First-principles data

According to r2SCAN (VASP, relaxed, arrangements: 3), Si migration along the Si⁰–Si²⁺–O path at a rough Si(001)/SiO2 interface (entry 27, Si–Si bond length 2.45 Å, Si–O–Si bond angle 142°) has a formation energy relative to the atom in crystalline Si of 3.18 eV and an energy change in the hop of -0.815 eV.